{"formula": "Ta3Si", "sg": "P42/n", "case": "isolated Mg impurity", "xc": "r2SCAN meta-GGA", "ΔH_sol(Mg) [eV]": 1.37, "solution energy of Mg referenced to its chemical potential at saturation [eV]": 1.37, "Mg impurity relaxation volume Ω_rel [Å^3]": 1.1, "binding energy Eb of the Mg–vacancy pair [eV]": 0.39}